At the LAK with a full core hole on r2SCAN geometries level, an O atom (neighbours Ga at 1.87 Å (which has 4 O), In at 2.07 Å (5 O), In at 2.24 Å (6 O); 1.81 Å from the defect) at an O vacancy (charge +2; the missing O was bonded to 2 In and 1 Ga; nearest metals Ga at 2.1 Å, In at 2.3 Å, In at 3.2 Å, In at 3.2 Å and Zn at 4.0 Å) in low-density non-crystalline InGaZnO4 (mass density 4.75 g/cm³) (remark: such values missed their lab check; a learned potential made the glass; includes a lasting rearrangement of the glass) shows an O K-edge XAS onset shift vs. the same atom in the defect-free structure of 0.37 eV and an E_centroid(with defect) − E_centroid(without defect) for the same atom's O K-edge absorption of 0.04 eV.